[HSE06] neodymium iron gallium selenide Nd3FeGaSe7 (P6_3, no. 173) (remark: 4f levels left out): computed least direct gap = 2.49 eV
[HSE06] Fr2MoBr6 (Fm-3m): computed least direct gap = 1.46 eV
[HSE06] C12H11ClN4O4 (P-1, no. 2): computed least direct gap = 2.82 eV, computed band gap with spin-orbit coupling = 2.79 eV
[HSE06] BrO2PbTl (P2_1/m, no. 11): computed least direct gap = 2.09 eV, computed band gap with spin-orbit coupling = 1.96 eV, computed least direct gap with spin-orbit coupling = 2.07 eV
[HSE06] lithium neptunium chloride LiNpCl5 (C2/c, no. 15): computed least direct gap = 3.20 eV
[r2SCAN+rVV10] sodium lead lanthanum sulfide NaPb2LaS4 (I4/mmm, no. 139): computed least direct gap = 1.12 eV, computed band gap with spin-orbit coupling = 0.42 eV
[r2SCAN+rVV10] C13H15F5OZn (P-1): computed least direct gap = 4.58 eV
[HSE06] BaS6Te3 (Cmc2_1, no. 36): computed least direct gap = 1.28 eV, computed band gap with spin-orbit coupling = 0.95 eV, computed least direct gap with spin-orbit coupling = 1.19 eV
[HSE06] Y4Ga2O9 (P21/c): computed least direct gap = 5.33 eV, computed band gap with spin-orbit coupling = 5.32 eV
[HSE06] C8H6Cu2I2N2 (P2_1/c, no. 14): computed least direct gap = 1.79 eV, computed band gap with spin-orbit coupling = 1.68 eV, computed least direct gap with spin-orbit coupling = 1.68 eV
[HSE06] C10H18BrNO4S (P2_1, no. 4): computed least direct gap = 5.05 eV, computed band gap with spin-orbit coupling = 4.96 eV
[HSE06] K2CaZn2O4 (C2/m): computed least direct gap = 3.53 eV, computed band gap with spin-orbit coupling = 3.51 eV
[HSE06] CaO6S2 (R3, no. 146): computed least direct gap = 7.44 eV, computed band gap with spin-orbit coupling = 7.17 eV
[HSE06] RbPm(SeO4)2 (P-3) (remark: 4f levels left out): computed least direct gap = 6.12 eV
[HSE06] Ba3O9Sb2Sr (P-1, no. 2): computed least direct gap = 5.24 eV, computed band gap with spin-orbit coupling = 5.13 eV, computed least direct gap with spin-orbit coupling = 5.24 eV
[HSE06] silver manganese titanium sulfide Ag2MnTi2S6 (P-31m, no. 162): computed least direct gap = 1.26 eV